{"compound": "glassy Hf2Si2O5N2", "system": "from 5 simulation cells, each containing 110 atoms", "method": "PBE0-D3(BJ) on r²SCAN+rVV10 geometries", "remark": "a learned potential made the glass", "calculated median separation of the highest occupied and lowest unoccupied states at Γ, including tail states [eV]": 5.04}